Calculated properties

When gaseous CH3OO (name: methylperoxyl radical) is calculated with ωB97X-D3(BJ), the R_C–H is 1.090 Å, the R_C–O is 1.442 Å and the oxygen–oxygen distance is 1.303 Å.